DFT results

Compound	Symmetry	System	Functional	Remark	Result
substitutional Re on the Ru site in amorphous Ru80P20	-	unweighted average over sites	PBEsol on r²SCAN geometries	the same calculation in r2SCAN missed its lab check; a learned potential made the glass; sites were chosen for an easy hop of the host's atom	vacancy-assisted diffusion activation energy measured from the Ru self-diffusion value (difference of migration barriers, less the binding to the vacancy) 0.18 eV
alpha-aluminium oxide	-	defect pair of Si at the Al position and a H interstitial, spin state with total moment 0 μB for defect charge 0 and 1 μB for defect charge -1	r2SCAN	-	mass-weighted displacement ΔQ between charge states 0 and -1 1.64 amu^½ Å; ΔR_max between charge states 0 and -1 0.14 Å
amorphous InZnO_x (In/Zn = 1/1)	-	Zn atom (neighbours O at 1.93, 1.97 and 2.20 Å; H at 1.59 Å; nearest metal Zn at 2.78 Å; 1.59 Å from the defect) at an O vacancy with one H 2.2 Å away (charge -1; as H on metal; the missing O was bonded to 2 In and 1 Zn; the metals nearest to the vacant site are In at 1.6 Å, In at 1.8 Å, Zn at 2.3 Å, In at 3.2 Å and In at 3.3 Å)	HSE06 on r²SCAN geometries	such values missed their lab check; a learned potential made the glass; the structure isn't a minimum in HSE06; it may ionize in a larger cell; metals trap two of the electrons, and in HSE06 such forms are almost never as stable as charge +1	C_Q (e²qQ/h) of ⁶⁷Zn 34.0 MHz; ηQ 0.49
hydroxylated (-111) surface of monoclinic HfO2 with 2.3 terminal OH/nm² and 2.3 bridging OH/nm²	-	band of the bend of OH bonded to two Hf (the lower in wavenumber of 2 such; one mode per cell) at the reacting site before the step O-H* + GaEt3 → O-GaEt2* + C2H6, 1.3 nm² surface cell	r²SCAN+rVV10	not checked against measurements	out-of-plane IR intensity per cell 35 km/mol
bare C54-phase TiSi2(001)	-	C atom (in C6O5W; bonded to W, and to 2 Si and 2 Ti of the surface) of reacted W(CO)6 (split into C6O5W (on Si and Ti) and O (on Si and Ti)), coverage = 0.64/nm2	r²SCAN on r²SCAN+rVV10 geometries	the thin slab distorts; the surface is metastable, as it has a lower form; other products may be lower	Q_Bader of C (ground state) -2.21 e; Q_Bader of C (final state, incl. core-hole charge) -2.08 e; ΔN_Bader of the adsorbate (core-hole state minus ground state, overestimates charge transfer) 0.75
an In vacancy near the interface of pseudomorphic In0.5Ga0.5As on InP(001)	-	6.7 Å into the InP from interface 1, at a site bonded to 4 P, Fermi level at the VBM of In0.5Ga0.5As, against tetragonal In	r2SCAN	one site in one model; the defect moves or rebonds away from this site; not converged with the cell's size; not checked against measurements	defect formation energy E_f for q = -1 4.40 eV
rutile GeO2	P42/mnm	Ga on Ge's site, net spin 1 μB at charge 0 and 0 μB at charge -1	HISS	from an extrapolated curve; such values missed their lab check	Franck–Condon energy EFC in final charge state 0, from the ground-state geometry of initial charge state -1 1.43 eV; HR factor, q = 0, starting at the q = -1 geometry 32
the reaction MoCl4(g) + 2 SiH3Cl(g) → MoSi2(s) + 6 HCl(g)	-	-	RPBE//rev-vdW-DF2	this method missed its lab check, putting depositions too far uphill	ΔEel for the reaction 0.66 eV; thermodynamic driving force as ΔG of reaction at 200 °C, each gas at 1 bar -0.93 eV; thermodynamic driving force as ΔG of reaction at 300 °C, each gas at 1 bar -1.24 eV; thermodynamic driving force as ΔG of reaction at 400 °C, each gas at 1 bar -1.56 eV
step H2O2* + Cl* → OOH* + HCl* on Rh(111) with a preadsorbed Cl coverage of 6.0 nm⁻²	-	supercell area of 1.01 nm²	rev-vdW-DF2	this method missed its lab check on clean surfaces' barriers; an adsorbed state may be short-lived; only an estimate, as no saddle converged; the top lies below the separated reactants or products	activation barrier from reactants adsorbed at infinite separation 0.89 eV; reverse activation barrier from the separately adsorbed products -0.07 eV
exchange reaction TiH2Cl2(g) + BH3(g) → TiH3Cl(g) + BH2Cl(g)	-	-	ωB97X-D3(BJ)	-	length of the first reactant's titanium–chlorine bond undergoing reaction 2.16 Å; Mayer's bond order for the reacting titanium-chlorine bond in the first-listed reactant 1.14; net charge on the Ti atom in reactant 1 by Hirshfeld partitioning 0.48 e; R_B–H (reacting bond in reactant 2) 1.20 Å; B-H Mayer BO (reacting bond, reactant 2) 0.98; Hirshfeld charge of the boron atom in the second reactant 0.18 e
tetragonal strontium titanium oxide	I4/mcm, #140	Cd at the Ti position, charge -1, spin 1/2, about C1 symmetry, nucleus: O with 2 Ti at 2.02 to 2.09 Å, 1 O at 2.24 Å and 2 Sr at 2.64 to 2.80 Å, with the most spin	PBEsol on HSE06 geometries	this charge is never the stable one; some of the distortion may be the host's own	isotropic ¹⁷O hyperfine constant A_iso -33.8 MHz; axial component of the ¹⁷O hyperfine tensor, (A∥ − A_iso)/2 -61.4 MHz; eQV_zz/h at the ¹⁷O nucleus -5.72 MHz; ∫(ρ↑ − ρ↓) dV over the atom's Voronoi cell 0.405 electrons
amorphous InGaO_x (In/Ga = 2/1)	-	In atom (bonded to 6 O; 3.83 Å from the defect) at an O vacancy with one H 2.8 Å away (charge -1; as H on metal; the missing O was bonded to 2 In and 2 Ga; the metals nearest to the vacant site are In at 1.8 Å, Ga at 1.9 Å, In at 2.2 Å, Ga at 2.5 Å and Ga at 3.6 Å)	LAK on r²SCAN geometries	such values missed their lab check, which had only other elements; a learned potential made the glass; metals trap two of the electrons, and in HSE06 such forms are almost never as stable as charge +1; includes a lasting rearrangement of the glass	¹¹⁵In quadrupolar coupling constant C_Q -235 MHz
excess sulfur atom in a-Ti35Al15N50	-	one cell, most stable site, distances to neighboring Ti atoms 2.32, 2.43, 2.52 and 2.55 Å, without ZPE correction	r2SCAN	not checked against measurements; the glass itself settled at a site, which makes this unsure; a site's energy may be too low, if the glass itself settled; a most stable site has a host atom moved to another place, and a lower one may have been missed; a learned potential made the glass	solution energy E_sol at the lowest-energy site (per atom, referenced to triplet S2 gas) -3.11 eV
activated complex in the gas-phase protolytic reaction between RhF6 and H2O2 that yields Rh(OOH)F5 and HF	-	along the doublet reaction coordinate	ωB97X-D3(BJ)	-	length of the breaking Rh–F bond 2.30 Å; Mayer bond index of the breaking Rh···F bond 0.28; length of the breaking H–O bond 3.11 Å; Mayer bond index of the breaking H···O bond 0.00; d(Rh–O) of the forming bond 2.31 Å; Mayer bond index for the forming Rh-O bond 0.29
gas-phase dissociation V(OH)(OEt)3 → V(OH)(OEt)2 + OEt	-	-	PBE0-D3(BJ)//ωB97X-D3(BJ)	not checked against measurements; a structure keeps a stray imaginary mode	energy required to break the bond at T = 0 K 3.31 eV
cubic gallium(III) arsenide	-	defect pair of Si at the Ga position and a vacancy on the Ga sublattice, charge 0, spin 1, about C1 symmetry, nucleus: As with 3 Ga at 2.45 to 2.46 Å, with the most spin	DD-PBE0 on HSE06 geometries	the ground state is unsure; the isotropic part lacks core polarization	⁷⁵As isotropic hyperfine coupling constant a_iso 110 MHz; b(⁷⁵As) (anisotropic hf term, A∥ = a + 2b) 73.8 MHz